{"formula": "cubic CaTe(100)/trigonal CaMg2Bi2(10-11) stack", "xc": "r2SCAN+rVV10", "interfacial work of separation [J/m^2]": 0.582, "d_min (film–substrate) [Å]": 2.80, "interfacial dipole energy [eV]": -0.232}